Simulation summary

H interstitial near the HfO2/GaN(0001) interface, 3.9 Å into amorphous HfO2 from interface 1 (Ga face, (0001), of GaN against HfO2), bonded to 1 O at charge +1 and to 3 Hf at charge -1, EF at the GaN VBM, vs. H2 molecules; DFT-r2SCAN (remark: one site in one model; includes a wider rearrangement of the stack; not checked against measurements); formation energy, charge state +1 -3.85 eV
COOH on (211)-oriented iridium with a preadsorbed MeCp density of 1.6 × 10¹⁴ cm⁻², 1.82 nm² surface supercell; RPBE//rev-vdW-DF2 (remark: the same calculation in rev-vdW-DF2 missed its lab check on clean surfaces); formation energy relative to H2O(g), CH4(g) and H2(g) 1.41 eV
interstitial zinc near the interface between amorphous SiO2 and amorphous InGaZnO4 in model 2, 0.7 Å into the amorphous SiO2 from interface 1, bonded to 4 O at charge +2, bonded to 4 O at charge 0, Fermi level at the VBM of amorphous InGaZnO4, against hcp Zn; DFT-r2SCAN (remark: one site in one model; includes a wider rearrangement of the stack; not converged with the cell's size; not checked against measurements); formation energy, charge state +2 -3.16 eV
O interstitial near the amorphous ZrO2/amorphous Al2O3 interface, 2.7 Å into amorphous ZrO2 from interface 1, bonded to 1 Al + 1 O at charge +2 and to 3 Al at charge -2, EF at the VBM of amorphous ZrO2, vs O2 molecules; HISS (remark: one site in one model; includes a wider rearrangement of the stack; the defect moves or rebonds away from this site; its depth differs with its charge; not checked against measurements); formation energy, charge state +2 -1.39 eV; formation energy, charge state +1 -0.66 eV
Zr on Si's site near the interface of Hf0.5Zr0.5O2/SiO2 on Si(001), 0.8 Å into the amorphous SiO2 from interface 3, the second interface of SiO2 with Hf0.5Zr0.5O2, at a site bonded to 4 O, Fermi level at the VBM of Si, against hcp Zr and Si; DFT-r2SCAN (remark: one site in one model; not checked against measurements); formation energy, charge state 0 -0.31 eV
H adatom on the Ru(10-15) surface with an initial NH areal density of 8.9 nm⁻², 1.35 nm² surface supercell; RPBE//rev-vdW-DF2 (remark: the same calculation in rev-vdW-DF2 missed its lab check on clean surfaces); formation energy relative to H2(g) -0.22 eV; adsorption energy difference from the bare surface (positive if weaker) 0.30 eV
interstitial H near the interface of SiO2 on GaN(1-100), 4.6 Å into the amorphous SiO2 from interface 1, bonded to 1 O at charge +1, bonded to 1 Si at charge -1, Fermi level at the VBM of GaN, against H2 molecules; DFT-HSE06 (remark: one site in one model; not checked against measurements); formation energy, charge state 0 2.28 eV
interstitial O near the interface of non-crystalline Al2O3 on β-Ga2O3(-201), 4.2 Å into the β-Ga2O3 from interface 1, bonded to 2 O at charge +2, bonded to 3 Ga at charge -2, Fermi level at the VBM of β-Ga2O3, against O2 molecules; DFT-r2SCAN (remark: one site in one model; not checked against measurements); formation energy, charge state 0 2.20 eV; formation energy, charge state -1 4.53 eV